{"formula": "Zr3TiRh2", "sg": "P4/mmm", "xc": "r2SCAN", "calculated bandgap [eV]": 0.00}
{"formula": "K1 Nb3 O9 Sr2", "sg": "P-3m1, no. 164", "xc": "HSE06", "calculated bandgap [eV]": 0.00}